Computed values

| Formula | Space group | System | Functional | Result |
|---|---|---|---|---|
| HfSr6O8 | Fm-3m | (100)-oriented surface, top layer O, then Sr4O2, from the bulk band edges | DFT-r2SCAN | ionization potential (IP) 4.17 eV |
| Ga6Fe6Sc | Immm | (011)-oriented surface, top layer half a plane of Fe, then Ga | DFT-r2SCAN | half the trace of the surface stress tensor (tensile positive) 1.2 N/m |